Calculated properties

- C₅HfSi₄ [I4̄, No. 82], point defect B_C (next to 4 Si), 1 in 20: DFT-PBE energy of substitution 1.77 eV
- HSi₃, 2D sheet, with Cl for the outermost H: DFT-PBE VBM depth below vacuum 5.77 eV
- Cd4Se3S [P-43m]: MACE-MPA-0 (machine-learned potential) Debye temperature (elastic) 174.5 K
- aluminium oxide [R3̄, No. 148]: PBE0@PBE calculated largest energy gap near the Fermi level 8.608 eV, calculated occupied-unoccupied gap 8.608 eV; vs experimental value: Al2O3 (α (sapphire), R-3c): band gap = 8.8 eV
- (110)-oriented Heusler AlMnNi₂ surface, 8.1 Å film: DFT-PBEsol ⟨dNN⟩ 2.426 angstrom, extent of the slab's atomic coordinates along the surface normal 6.176 angstrom, min. internuclear distance 2.367 angstrom
- (110)-oriented zinc-blende gallium bismide surface, 4.5 Å film: DFT-PBEsol VBM depth below vacuum 4.44 eV
- (112̄0)-oriented CuPt-ordered As₂GaIn surface [R3m, No. 160], 6.3 Å film: DFT-PBE ⟨dNN⟩ 2.526 angstrom, extent of the slab's atomic coordinates along the surface normal 4.871 angstrom, min. internuclear distance 2.460 angstrom
- pyrite-type nickel disulphide [Pa3̄, No. 205], point defect Cl_S, 1 in 16: MACE-MPA-0 (machine-learned potential) energy of substitution 0.09 eV